Computed values

TiVIr6 (P-6m2); OFR2; formation energy -0.6 eV/atom
K2MgCl2I2 (I4/mmm); DFT-LDA; elastic constant C13 11.31 GPa; elastic constant C33 40.75 GPa; elastic constant C44 6.78 GPa; median energy of the optical transitions 7.684 eV; Poisson's ratio (Hill average) 0.290; longitudinal speed of sound in a polycrystal 3.413 km/s
Mg4PdAg2 (R-3m); DFT-LDA (remark: doubtful: it includes the strain energy of another functional's geometry); formation energy -0.3 eV/atom
Mn3SO8 (P2); r2SCAN meta-GGA (remark: not the ground state); volume 9 Å³/atom
Ba3Hf2S7 (I4/mmm); vdW-DF (remark: doubtful: it includes the strain energy of another functional's geometry); formation energy -2.3 eV/atom
Li2InBiCl6 (R-3); DFT (PBEsol); formation energy -1.3 eV/atom
BaSrCa2Se8 (P422), on the lattice of BaSrCa2Te8; DFT (PBEsol); mean electron effective mass 0.40 m_e
Ga2CrTeO8 (Cmmm); LDA (VWN); density of states within about 0.4 eV of the Fermi level 0.199 states/eV per atom; spin polarisation near the Fermi level 86.16 %; largest spin moment on one atom 1.773 μB